DFT results

When Ge substituting for Bi in FrRb2Au3Bi2 in R-3m (1 in 8) is calculated with HSE06 hybrid DFT (remark: doubtful: the step to a band edge, which was taken from another method's bands, may not hold here), the calculated width of the largest electronic gap close to EF is 0.294 eV.
When Nb-site Ag (Ag_Nb) (6-fold site) in hexagonal perovskite Ba5Nb4O15 (1 out of 4) is calculated with DD-r2SCANH, the calculated width of the largest electronic gap close to EF is 3.208 eV and the calculated HOMO-LUMO gap is 2.135 eV. Experimentally, undoped Ba5Nb4O15 (layered perovskite, P-3m1) has a band gap of 3.85 eV.
We ran HSE12 on Sn-site Pb (Pb_Sn) in tetragonal BeAg2SnSe4 in I-42m (1 out of 4) and found that its calculated width of the largest electronic gap close to EF is 0.257 eV and its calculated HOMO-LUMO gap is 0.257 eV.
We ran HSE06 hybrid DFT on a neutral F vacancy in InMnVF6 in P312 (27-atom cell) (remark: doubtful) and found that its calculated width of the largest electronic gap close to EF is 2.119 eV.